Simulation summary

[PBEsol on HSE06 geometries] baddeleyite (zirconia), Cl-F pair (Cl_O–F_O), charge -1, spin 1/2, on the O site with 3 Zr at a mean 2.09 Å and the O site with 3 Zr at a mean 2.09 Å, about C1 symmetry, nucleus: Zr with 7 O at 2.06 to 2.26 Å, 3.19 Å from the atom with the most spin (remark: hardly checked against measurements for such a metal; this charge is never the stable one; the orbital term is left out, and may be large; the isotropic part lacks core polarization): axial ⁹¹Zr hyperfine coupling b (A∥ = a + 2b) = -5.24 MHz
[DD-PBE0 on HSE06 geometries] HZO (HfZrO4) (Pc, No. 7), N-Y pair (N_O–Y_Zr), polar orthorhombic phase, Hf and Zr in alternate (001) planes, charge +3, spin 1/2, on the O site with 1 Hf and 2 Zr at a mean 2.11 Å, about C1 symmetry, nucleus: Zr with 7 O at 2.07 to 2.36 Å, 3.2 Å from the atom with the most spin (remark: the isotropic part lacks core polarization): axial ⁹¹Zr hyperfine coupling b (A∥ = a + 2b) = -3.00 MHz